DFT results

Within rev-vdW-DF2, IPZr in C2/m is found to have a cell volume per atom of 27.2 Å3/atom.
Within DFT-r2SCAN, Cd3HgMg2Sc2 in R3m is found to have an electrical resistivity of a square nanowire 8 nm wide at 300 K (r2SCAN) of 31.3 μΩ·cm.
Within DFT-PBEsol, HLaSi in Cmcm is found to have a ρ(300 K) for 8 nm × 8 nm wire of 34.1 μΩ·cm.
AlIrLiMg in R-3m was studied in DFT-r2SCAN, where its E_f equals -0.60 eV atom⁻¹.
Within DFT-r2SCAN, Cs2Tl2V2O7 in P-3m1 is found to have an electron density-of-states effective mass of 3.72 m₀, a lightest principal electron mass of 1.09 m₀, a largest principal value of the conduction-band effective mass tensor of 42.43 m₀, a CB to CB+1 separation ΔE at the CBM k-point of 0.00 eV, a hole density-of-states effective mass of 0.78 m₀ and a smallest principal effective mass of holes of 0.58 m₀.
β-lithium phosphate in Pmn21 was studied in r²SCAN+rVV10, where its lowest zone-center optical phonon frequency equals 164 1/cm and its top of the phonon spectrum at Γ with the LO–TO correction applied equals 1141 1/cm.
H2NaPSe4 in Fdd2 was studied in r²SCAN+rVV10, where its computed smallest direct gap equals 1.82 eV.
LiNbO6W in R3 was studied in DFT-r2SCAN, where its total (electronic + ionic) dielectric constant equals 39.8.
Within DFT-r2SCAN, BaO8P2Zn2 in P21/c is found to have an E_f of -2.51 eV atom⁻¹.
Within DFT-r2SCAN, CoSiTh in I41md is found to have a cell volume per atom of 19.3 Å3/atom.
Within DFT-r2SCAN, Al2CdMgZr6 in Cmmm is found to have a logarithmic average phonon frequency ω_log in r2SCAN of 15.1 meV, a defect-free London length λL with the r2SCAN functional of 91 nm, a superconducting coherence length in the clean limit of 123 nm, a Fermi-surface variation of the superconducting energy gap Δ calculated with r2SCAN of 47 % and a λep⟨(ħω)²⟩ with the r²SCAN functional of 174 meV².
Within DFT-PBEsol, CsHgSiTe3 in C2/m is found to have a cell volume per atom of 36.2 Å3/atom.